VPt2Si3 (space group Pmc21), +2.4% biaxial strain in the (001) plane | r²SCAN | average DOS within approximately ±0.4 eV of the Fermi level: 0.364 states/eV per atom | energy relative to the unstrained structure: 17.77 meV per atom | average in-plane normal stress (+ tensile, − compressive): 8.003 GPa
monoclinic Si2GeSn (space group Cm) | vdW-DF2 | average DOS within approximately ±0.4 eV of the Fermi level: 0.105 states/eV per atom
hexagonal MoZrNb2Ta2N6 (space group P-6) | TPSS | average DOS within approximately ±0.4 eV of the Fermi level: 0.136 states/eV per atom
cubic elemental manganese (Mn) (space group P4132) | LDA | average DOS within approximately ±0.4 eV of the Fermi level: 1.468 states/eV per atom
tetragonal MnTiSr2O6 (space group P4/mmm), 33% unlike-species pairs, P4/mmm ordering | GGA-PBE (remark: doubtful) | average DOS within approximately ±0.4 eV of the Fermi level: 0.096 states/eV per atom | spin polarisation near the Fermi level: 79.15 %
trigonal GeBi3GaTe7 (space group P3m1) | LDA | average DOS within approximately ±0.4 eV of the Fermi level: 0.261 states/eV per atom
monoclinic TiCrCN (space group Cm), -1.2% equibiaxial strain in (001) | LDA | average DOS within approximately ±0.4 eV of the Fermi level: 0.566 states/eV per atom | highest spin moment of any atom: 1.266 Bohr magnetons
tetragonal elemental iron (Fe) (space group I4/mmm), +0.8% uniaxial strain parallel to [100] | LDA | average DOS within approximately ±0.4 eV of the Fermi level: 1.325 states/eV per atom | highest spin moment of any atom: 1.399 Bohr magnetons | energy relative to the unstrained structure: 1.505 meV per atom | uniaxial tensile stress (negative in compression): 4.352 GPa; vs experiment: unstrained Fe (γ (fcc)): ordered moment 0.7 μB (for Fe, precipitates in fcc copper, 1.5-4.6 K, neutron diffraction)
tetragonal Ga8CuY2 (space group P4/mmm), -0.5% uniaxial strain parallel to [100] | GGA-PBE | average DOS within approximately ±0.4 eV of the Fermi level: 0.387 states/eV per atom | energy relative to the unstrained structure: 0.120 meV per atom | uniaxial tensile stress (negative in compression): -0.406 GPa
monoclinic Sn8Pd5Au3 (space group Pm) | r2SCAN+SOC | average DOS within approximately ±0.4 eV of the Fermi level: 0.358 states/eV per atom
monoclinic Sn4Cu3Au4Pd (space group C2/m), uniaxial strain ∥ [001]: -3.6%, transverse dimensions constant | r²SCAN | average DOS within approximately ±0.4 eV of the Fermi level: 0.307 states/eV per atom | uniaxial tensile stress (negative in compression): -6.554 GPa
monoclinic Ti7C2N5 (space group C2/m), 43% unlike-species pairs, C2/m ordering | GGA-PBE | average DOS within approximately ±0.4 eV of the Fermi level: 0.350 states/eV per atom | total energy with respect to the C2/m configuration with 52% unlike-atom pairs: 3.253 meV per atom
rhombohedral Ni4Ta3 (space group R-3) | LDA | average DOS within approximately ±0.4 eV of the Fermi level: 1.007 states/eV per atom
orthorhombic Nb2ZrHfO8 (space group C222) | GGA-PBEsol (remark: doubtful) | average DOS within approximately ±0.4 eV of the Fermi level: 0.504 states/eV per atom
trigonal Hf6CN5 (space group P-3m1), +1% uniaxial strain parallel to [1-100] | r2SCAN+rVV10 | average DOS within approximately ±0.4 eV of the Fermi level: 0.264 states/eV per atom
hexagonal Re2SSe3 (space group P-6m2) | LDA | average DOS within approximately ±0.4 eV of the Fermi level: 0.678 states/eV per atom
orthorhombic VBi2TaO10 (space group Amm2) | GGA-PBE (remark: doubtful) | average DOS within approximately ±0.4 eV of the Fermi level: 0.124 states/eV per atom
hexagonal Ti2TaC2Si (space group P-6m2), -0.8% uniaxial strain parallel to [11-20] | LAK | average DOS within approximately ±0.4 eV of the Fermi level: 0.350 states/eV per atom
trigonal VMoS2Se2 (space group P3m1) | PBE+D3(BJ) | average DOS within approximately ±0.4 eV of the Fermi level: 0.318 states/eV per atom | spin polarisation near the Fermi level: -21.75 % | highest spin moment of any atom: 0.762 Bohr magnetons
delta-molybdenum mononitride (space group P63mc), (0001) biaxial strain, ε∥ = +2%, ε⊥ = 0 | GGA-PBE (remark: doubtful: the average over energy may be far from the value at the Fermi level itself, and can even change the other way) | average DOS within approximately ±0.4 eV of the Fermi level: 0.404 states/eV per atom
tetragonal Ni9PtFe2 (space group P4/mmm) | TPSS | average DOS within approximately ±0.4 eV of the Fermi level: 0.961 states/eV per atom | spin polarisation near the Fermi level: -53.98 % | highest spin moment of any atom: 2.987 Bohr magnetons
monoclinic NiCo3Si4 (space group P21), (100) biaxial strain, ε∥ = +4.5%, ε⊥ = 0 | PBE+rVV10L (remark: doubtful: the average over energy may be far from the value at the Fermi level itself, and can even change the other way) | average DOS within approximately ±0.4 eV of the Fermi level: 0.430 states/eV per atom
tetragonal Al12AgNiRh2 (space group I4/mmm), 6 GPa | LDA | average DOS within approximately ±0.4 eV of the Fermi level: 0.339 states/eV per atom
W2MoReS8 (space group P-6m2), +3% shear strain between [1-100] and [11-20] | optB88-vdW | average DOS within approximately ±0.4 eV of the Fermi level: 0.277 states/eV per atom